Simulation summary

Calculations on TaMo (Fd-3m) with DFT (PBEsol) yield a C44 of 59.47 GPa, a Hill-averaged Poisson ratio of 0.361, a polycrystalline longitudinal elastic wave velocity vl of 4.954 km s⁻¹, a polycrystalline shear wave velocity of 2.308 km s⁻¹ and a Debye temperature derived from elastic moduli of 304.9 K. Calculations on TaRuBi (F-43m, no. 216) with DFT (PBEsol) yield a C44 of 51.59 GPa, a Hill-averaged Poisson ratio of 0.352, a polycrystalline longitudinal elastic wave velocity vl of 4.311 km s⁻¹, a polycrystalline shear wave velocity of 2.060 km s⁻¹ and a Debye temperature derived from elastic moduli of 253.3 K. With PET-OMat-S (machine-learned potential), we obtain for CsRbCa2As2 (P4mm, no. 99) a C44 of 6.28 GPa, a Hill-averaged Poisson ratio of 0.277, a polycrystalline longitudinal elastic wave velocity vl of 3.175 km s⁻¹, a polycrystalline shear wave velocity of 1.765 km s⁻¹ and a Debye temperature derived from elastic moduli of 175.7 K. Calculations on In4BP2Sb3 (R3m) with PET-OMAD-S (machine-learned potential) yield a C44 of 18.75 GPa, a Hill-averaged Poisson ratio of 0.325, an empirical Vickers hardness estimate of 3.248 GPa, a polycrystalline longitudinal elastic wave velocity vl of 3.892 km s⁻¹, a polycrystalline shear wave velocity of 1.980 km s⁻¹ and a Debye temperature derived from elastic moduli of 219.8 K.